Formula; Symmetry; Case; Functional; Remark; Result
B82-Zr2Al; -; after r2SCAN structural relaxation; LAK + Boltzmann transport with a constant mean free path; the same calculation in r2SCAN missed its lab check; "apparent carrier density from the size of the mean Hall coefficient at 295 K 4.27 ×10²² cm⁻³; Hall mobility at 295 K per nm of mean free path 1.13 cm²/(V s)"
(101) surface of α-cristobalite SiO2 with 4.9 NH2 groups per nm²; -; band of the antisymmetric N-H stretch of weakly hydrogen-bonded NH2 bonded to Si (one mode per cell) at the reacting site before the step N-H* + SiMe3(NMe2) → N-SiMe3* + HNMe2, 1.6 nm² per periodic cell; rev-vdW-DF2; one of several forms of this termination; mean length of the stretching bonds 1.019 Å
4H-SiC(000-1) with single-bilayer steps and hydrogen passivation everywhere but the reaction site; -; "reaction CH3* + H* → CH2* + H2(g) (elimination from an adsorbed fragment; the group's H leaves with the other site's H, and its C atom bonds to that site) at two neighbouring atoms of a step's edge (Si-CH3 and Si-H), in-plane supercell area 2.62 nm²"; RPBE//r2SCAN+rVV10; not checked against measurements; "activation barrier 3.78 eV; reverse barrier (from the adsorbed products) 1.44 eV"
clean amorphous InGaZnO4 with adsorbed NO; -; non-dissociative adsorption, θ = 0.86 nm⁻²; r2SCAN+rVV10; "one small patch, and a learned potential made the glass; a bond of the surface opens"; "shortest bond from adsorbate O to surface In 2.19 Å; shortest bond from adsorbate O to surface Zn 2.08 Å; shortest bond from adsorbate N to surface Ga 2.03 Å; shortest bond from adsorbate N to surface O 1.35 Å; largest change in N-O bond length on adsorption 0.177 Å"
gaseous In(OAc)2⁻; -; singlet, anion of: bis(acetato)indium; ωB97X-D3(BJ); -; "shortest In-O distance (center to ligand) 2.327 Å; longest In-O distance (center to ligand) 2.654 Å; smallest O-In-O angle 53 degrees; largest O-In-O angle 120 degrees"
CH3N(CH2)CH3 adsorbed on Cu(111); -; -; rev-vdW-DF2; -; "net Bader charge on the adsorbate 0.13 e; work function change on adsorption (one adsorbate per 0.9 nm²) -1.15 eV; highest harmonic wavenumber of the adsorbate 3094 cm-1"
manganese-doped HfO2 in the polar Pca2_1 phase, Mn on 9.38% of cation sites with compensating V_O on 4.69% of O sites; -; zero stress, single Hf29Mn3O61 SQS, single domain, axis 1 ∥ long axis, axis 3 ∥ P (fluorite reference); HSE06; "not checked against measurements; the polar phase is strongly distorted; uncertain, as one strain is very soft"; "piezoelectric constant d33 2.2 pm/V; piezoelectric constant d31 2.7 pm/V; piezoelectric constant d32 -2.7 pm/V; piezoelectric constant d15 -9.5 pm/V; piezoelectric constant d24 11.7 pm/V"
oxygen atom at a regular site near the amorphous SiO2/amorphous InGaZnO4 interface; -; 1.2 Å into the amorphous InGaZnO4 from interface 2, total charge +1, reaction: O-H → H on another O, sought towards the channel's middle; r2SCAN + transition-state theory with a kT/h prefactor; "one path at one site in one model; not checked against measurements"; "log10 of the zero-point-corrected reverse rate per second (at 125 °C) 10.6; log10 of the zero-point-corrected reverse rate per second (at 400 °C) 11.8"
Pt2Al3; P-3m1; Al-rich by 0.2 at.%; r2SCAN + transition-state theory with r2SCAN vibrations; "this method missed its lab check on diffusion in compounds; a lower path may exist"; "Arrhenius activation energy at 300 °C of the net-transport (not tracer) diffusivity of Pt (along c) 3.60 eV; log10 of the net-transport (not tracer) diffusivity of Pt in cm²/s at 100 °C (along c) -50.2; log10 of the net-transport (not tracer) diffusivity of Pt in cm²/s at 300 °C (along c) -33.3; log10 of the net-transport (not tracer) diffusivity of Pt in cm²/s at 400 °C (along c) -28.6; prefactor of the net-transport (not tracer) diffusivity of Pt (along c) 0.02 cm²/s; activation volume of the net-transport (not tracer) diffusivity of Pt (along c) 1.15 atomic volumes"
atomic Cl adsorbed on β-Si3N4(0001) with 6.0 Cl and 6.0 NH per nm²; -; adsorbate density 0.67 nm^-2; RPBE-D3//r2SCAN+rVV10; not checked against measurements; "adsorption energy (negative if bound) -0.30 eV; adsorption energy (against half a free Cl2 molecule) 0.99 eV"
aqueous [Sn(C3H4N2)(OH)(H2O)2]⁺; -; "distorted seesaw, singlet, ligand bound by 1 ring N, protonated at ring N; ligand, in any protonation state: pyrazole"; ωB97M-V/SMD//B3LYP-D4 with no outer waters; -; "HOMO energy -9.560 eV; LUMO energy (may be a diffuse state) 0.622 eV; continuum solvation energy -263.0 kJ/mol; dipole moment (about the center of mass) 2.79 D"
L12 NaPb3; -; after r2SCAN structural relaxation; PBEsol; -; mean Fermi velocity 10.0 ×10⁵ m/s
an O vacancy near the interface of amorphous Al2O3 on amorphous InGaZn4O7; -; 3.8 Å into the amorphous InGaZn4O7 from interface 2, at a site bonded to 1 Ga + 1 In + 1 Zn; r2SCAN; "one site in one model; a metastable level in HSE06; the glass itself may hold the carrier; the defect moves or rebonds away from this site; a nearby site is lower; a lower state of another sort isn't counted; not converged with the cell's size; a lower structure may be missing; the same calculation in HSE06 missed its lab check"; transition level above valence band of amorphous InGaZn4O7 (+2/+1) 0.93 eV
an O vacancy near the interface of amorphous ZrO2 on amorphous SiO2; -; 5.6 Å into the amorphous ZrO2 from interface 1, total charge +1, reaction: H in the O vacancy → the vacancy + H on a nearby anion; r2SCAN; "one path at one site in one model; the products have a lower arrangement; not checked against measurements"; "reverse barrier 0.10 eV; reaction energy (final less initial state) 2.51 eV"
elemental rhodium; Fm-3m; substitutional Al-Al pair on Rh sites, 108 atoms in the defect-free supercell; r2SCAN; this method missed its lab check on indium's pairs in Cu and Ag; binding energy (of the most stable configuration found, positive if they attract) -0.037 eV
the gas-phase ligand exchange CuCl + AlH(CH3)2 → CuH + Al(CH3)2Cl; -; -; r2SCAN-D4//ωB97X-D3(BJ); not checked against measurements; transition-state enthalpy at 298 K (relative to the separated reactants, singlet path, step 1 of 2) -142.5 kJ/mol
am-Al2O3 with a surface OH concentration of 7.2 per nm²; -; "surface Al atom (bonded to 5 O, and to N of the adsorbate; 1.8 Å below the adsorbate-free surface's top heavy atom) beside intact adsorbed Mo(NMe2)4, 0.90 nm⁻² coverage"; r2SCAN ΔSCF on r2SCAN+rVV10 geometries; "its lab check passed, but had no case like this; one small patch, and a learned potential made the glass; the surface is metastable, as it has a lower form; at best metastable, as a reacted form is lower"; "core-level Al 2p3/2 binding-energy shift (relative to the substrate's own line) 0.25 eV; initial-state part of the Al 2p3/2 shift (relative to the substrate's own line) 0.40 eV; final-state (screening) part of the Al 2p3/2 shift (relative to the substrate's own line) -0.15 eV"
bare Ru(0001); -; inhibitor layer of 1-hexene (bound by BuCHCH2 → C6H11* + ½ H2), 1.57 nm² cell; optB88-vdW//r2SCAN+rVV10; "r2SCAN+rVV10 missed its lab check on layers' densities and losses; the full layer's count is a toss-up"; saturation coverage (until sites run out or further molecules gain over 1.6 eV less than the first) 5.1 molecules per nm²
ZnO (hexagonal, P63mc) with 6.25% Si occupancy on the Zn site (2.6×10²¹ cm⁻³); -; without spin-orbit coupling, periodic arrangement of neutral dopant atoms, undoped bulk r2SCAN cell dimensions; TASK on r2SCAN geometries; the same calculation in HSE06 missed its lab check; "optical effective mass along c (undoped host with as many electrons in rigid bands) 0.639 m_e; optical effective mass perpendicular to c (undoped host with as many electrons in rigid bands) 0.683 m_e"
Al on Hf's site in a stack of orthorhombic Hf0.5Zr0.5O2 between TiN(111) electrodes with 5.6 more O per nm²; -; 7.8 Å from the electrode's outer plane at interface 1, in the orthorhombic Hf0.5Zr0.5O2, at a site bonded to 7 O, 6.3×10¹³ per cm²; r2SCAN; one site in one model; "number of Bader electrons that the electrode gains from the defect -0.36; Bader charge of the Al atom 2.60 e; length of the Al atom's shortest bond, to O 1.88 Å"
Ti in place of one Si atom in the top plane of the Si-terminated tetragonal MoSi2(112) surface; -; -; r2SCAN+rVV10 on rescaled rev-vdW-DF2 geometries; the same calculation in rev-vdW-DF2 missed its lab check on pure metals; "substitution energy (Ti taken from solid Ti, Si returned to solid Si) -0.12 eV; segregation energy (from the like site 4.4 Å deep, negative if this site is favored) -0.70 eV"
uncovered W(110) substrate; -; one impact of a neutral 25 eV Ar atom, normal incidence, impact parameters 0.87 Å to top-layer W and 0.84 Å to W at depth 2.1 Å, slab at 0 K, depth measured from the topmost host atom, positive inward; r2SCAN molecular dynamics; one trajectory, not a mean; "gain in potential energy (at 36.6 fs) 8.79 eV; gain in potential energy (at 45.7 fs) 7.05 eV; gain in potential energy (at 62.5 fs) 5.86 eV; gain in potential energy (at 77.8 fs) 5.26 eV; gain in potential energy (at 85.4 fs) 5.19 eV; gain in potential energy (at 100.5 fs) 6.43 eV"
Ru(EtCp)2 adsorbed on fluorinated monoclinic HfO2(-111), with 18.3 F per nm²; -; non-dissociative adsorption, θ = 0.76 nm⁻²; rev-vdW-DF2//r2SCAN+rVV10; "not checked against measurements; the surface is metastable, as it has a lower form; a bond of the surface opens"; adsorption energy (negative if bound) -0.57 eV
hydroxylated m-ZrO2(-111) with 4.5 bridging OH/nm²; -; "tricarbonyl(trimethylenemethane)ruthenium adsorbed on a full inhibitor layer of acetic acid (bound by AcOH + OH* → C2H3O2* + H2O; 4.5 per nm²), in-plane cell area 1.33 nm²"; r2SCAN+rVV10; not checked against measurements; molecular adsorption energy (negative if bound) -0.76 eV